First-principles data

Q: What does r²SCAN give for HoNi2Ge2 (I4/mmm)?
A: The lowest bulk plasmon energy is 16.32 eV.

Q: What does r²SCAN give for V2Co2Zn (P4/mbm) (remark: The state that began with all its spins parallel has lost its moments, and lies 11 meV per spin above this order in r2SCAN, which is far less than parallel spins do in the model. So its spins don't follow the model, and none of these values can be relied on)?
A: The Néel point is 184 K, the T_MFA is 232 K, the Curie-Weiss temperature θ_CW is -64 K and the speed of the fastest magnons is 73 km s⁻¹.

Q: What does r²SCAN+rVV10 with HSE06 band edges give for ML Bi2Te3/Mo(100) (remark: the sheet didn't stay whole; this method failed a lab check: a barrier's change between two contacts, against spectra)?
A: The E_c − E_F at the interface is -0.778 eV and the E_F − E_v at the interface is 1.216 eV.

Task: estimate the r²SCAN result for the 193Ir Mössbauer spectrum of IrCu2 (P-3m1).
Answer: Mössbauer quadrupole splitting of iridium 1.83 mm/s, EFG V_zz (Ir) 11.9 ×10²¹ V/m² and iridium electric field gradient (EFG) asymmetry parameter 0.00

Task: estimate the r²SCAN + SOC result for Co5PdPt6 (Cmmm).
Answer: magnetocrystalline anisotropy constant 5.81 MJ/m³, MAE 1.2 meV per magnetic atom, anisotropy field 16 T, hardness parameter κ 2.94 and upper bound on (BH)_max 169 kJ/m³

Q: What does r²SCAN + SOC give for valence-band holes in BaBi2F12 (P-1) (remark: The holes are so heavy that they may hop rather than move in bands, which the calculation assumes)?
A: The maximum S²σ/τ at 600 K is 7.5 ×10¹⁰ W/(m K² s) and the maximum S²σ/τ at 900 K is 7.1 ×10¹⁰ W/(m K² s).

Task: estimate the r²SCAN + SOC result for omega-WB2 (remark: The undoped crystal's own electrons and holes change the coefficient by 10 μV/K or more up to 10²¹ per cm³ at 300 K, up to 10²¹ at 600 K and up to 10²¹ at 900 K, and the second set's often at heavier doping and lower temperature too. Those values, of which some even have their sign reversed, hang on the overlap, and on giving electrons and holes the same relaxation time. r2SCAN can close a real gap).
Answer: intrinsic thermopower at room temperature -3 μV K⁻¹

Task: estimate the r²SCAN result for Sr5MgZn2 (I4/mcm).
Answer: Zn NQCC (absolute value) 10.9 MHz and highest NQR transition frequency for Zn 3.23 MHz

Task: estimate the r²SCAN+rVV10 result for Pd(NO3)2 (P21/c) (at 300 K).
Answer: median speed of heat-carrying phonons along the lowest-κ direction 1.2 km s⁻¹ and κ-weighted median phonon lifetime for transport along the least conductive direction 6.8 ps

Task: estimate the r²SCAN with HSE06 band edges result for a substitutional Mn impurity at the vanadium site in V2O5 (Cc) (4a (0, 0.13, 0)).
Answer: photoluminescence linewidth at room temperature for recombination of a valence-band hole with the defect in charge state +1 0.62 eV

Task: estimate the r²SCAN + SOC result for YFe2Al (Pmma).
Answer: magnetocrystalline anisotropy constant 0.39 MJ/m³, MAE 0.085 meV per magnetic atom, anisotropy field 1.4 T, hardness parameter κ 0.98 and upper bound on (BH)_max 101 kJ/m³

Q: What does r²SCAN give for Y2Pt2Bi (P4/mbm)?
A: The EFG V_zz (Pt) is 23.5 ×10²¹ V/m² and the platinum electric field gradient (EFG) asymmetry parameter is 0.77.

Q: What does r²SCAN + SOC give for YIrGe2 (Immm) (remark: The undoped crystal's own electrons and holes change the coefficient by 10 μV/K or more up to 10²¹ per cm³ at 300 K, up to 10²¹ at 600 K and up to 10²¹ at 900 K, and the second set's often at heavier doping and lower temperature too. Those values, of which some even have their sign reversed, hang on the overlap, and on giving electrons and holes the same relaxation time. HSE06 gives these bands no gap)?
A: The intrinsic thermopower at 600 K is -9 μV K⁻¹.

Q: What does r²SCAN+rVV10 with HSE06 band edges give for a substitutional Cl impurity at the O site in Sn3O4 (P21/c) (4e (0.23, 0.68, 0.5), under optimal growth conditions for forming this defect)?
A: The formation energy E_f of the defect with charge +1 for a Fermi level at the top of the valence band is -0.09 eV.

Q: What does r²SCAN give for MgRhOsO6 (P42nm)?
A: The EFG V_zz (Os) is -18.9 ×10²¹ V/m², the osmium electric field gradient (EFG) asymmetry parameter is 0.66, the Os NQCC (absolute value) is 394 MHz and the highest NQR transition frequency for Os is 211 MHz.

Q: What does r²SCAN give for TiCo2Al5 (I4/mmm)?
A: The modulus of elasticity in shear is 103 GPa, the modulus of elasticity is 248 GPa, the Poisson's ratio (μ) is 0.21, the bulk modulus B is 141 GPa, the universal anisotropic index is 0.26 and the Pugh ratio (K/G) is 1.37.

Q: What does r²SCAN+D4 give for hexagonal CrH (P63/mmc)?
A: The Poisson coefficient ν in the isotropic approximation is 0.102.

Q: What does r²SCAN with HSE06 band edges give for Al on Ti's site in CaTiSiO5 (C2/c) (in the growth that favours it most)?
A: The formation energy (E_F = E_g/2) is 0.48 eV.

Task: estimate the r²SCAN result for YTiAu4 (P4/mmm).
Answer: speed of the fastest magnons 9.4 km s⁻¹

Q: What does r²SCAN give for TiMnRhSi (F-43m)?
A: The electron-polaron mass m_pol is 0.75 m0.

Q: What does r²SCAN give for InO (I4/mmm)?
A: The h⁺ polaron eff. mass is 0.53 m0.

Task: estimate the r²SCAN+rVV10 result for FrKTe4 (P4/mmm).
Answer: daylight transmission at 10 nm thickness 66 %

Task: estimate the r²SCAN+rVV10 with HSE06 band edges result for Pnnm PtGe2(010) on Pnma SnS(100) (remark: this method failed a lab check: a barrier's change between two metals on one substrate).
Answer: E_c − E_F at the interface 0.38 eV

Task: estimate the HSE result for a Hf antisite on the Ag site in CsAgHfTe3 (P21/m).
Answer: (2+/+) level relative to the valence band maximum 0.20 eV, (2+/+) level's depth below the conduction band minimum 0.57 eV, (+/0) level relative to the valence band maximum 0.72 eV and (+/0) level's depth below the conduction band minimum 0.06 eV